According to LC-ωPBE-D3(BJ)/SMD//B3LYP-D4, acid-mediated (H₃O⁺) hydrolytic scission of the Si–O bond in aqueous Si(OH)₃-OHf(OH)₃ (a molecular model of hafnium silicate) (3 further explicit waters, etchant at 1 mol/L, associative path) (remark: this method missed its lab check; the metal has fewer neighbors than in many solids, so may react far more easily than its film; the metal may hold too few waters; forms with a further bridge, which can be much lower, were left out) has a Gibbs energy barrier at 25 °C (largest rise from the reactants or any minimum reached first) of 72.8 kJ/mol and a log10 of the Eyring rate per bond in s⁻¹ (25 °C, 1 mol/L of etchant) of 0.0.
According to LC-ωPBE-D3(BJ)/SMD//B3LYP-D4, Ge–H bond oxidation by peracetic acid (PAA) in water for the Ge(SiH₃)₂F-H cluster model of SiGe (3 further explicit waters, etchant at 1 mol/L, multistep oxidation) (remark: this method missed its lab check; B3LYP-D4 and ωB97M-V disagree, so the saddle may be misplaced; ωB97M-V's barriers for Ge and SiGe are far above those from measured etch rates) has a Gibbs energy barrier at 25 °C (largest rise from the reactants or any minimum reached first) of 148.8 kJ/mol and a log10 of the Eyring rate per bond in s⁻¹ (25 °C, 1 mol/L of etchant) of -13.3.
At the LC-ωPBE-D3(BJ)/SMD//B3LYP-D4 level, the aqueous Ge(SiH₃)(OH)₂-SiH₃ + OH⁻ reaction (Ge–Si cleavage, SiGe cluster model) (3 further explicit waters, etchant at 1 mol/L, associative path) (remark: this method missed its lab check; ωB97M-V's barriers for Ge and SiGe are far above those from measured etch rates) shows a Gibbs energy barrier at 25 °C (largest rise from the reactants or any minimum reached first) of 89.6 kJ/mol and a log10 of the Eyring rate per bond in s⁻¹ (25 °C, 1 mol/L of etchant) of -2.9.
According to LC-ωPBE-D3(BJ)/SMD//B3LYP-D4, the aqueous cleavage of the Si-O bond of Si(OH)2-O in the ring Si(OH)2O(Si(OH)2O)3 (a cluster model of SiO2) by HF (3 further explicit waters, etchant at 1 mol/L, associative path) (remark: this method missed its lab check) has a Gibbs energy barrier at 25 °C (largest rise from the reactants or any minimum reached first) of 55.5 kJ/mol and a log10 of the Eyring rate per bond in s⁻¹ (25 °C, 1 mol/L of etchant) of 3.1.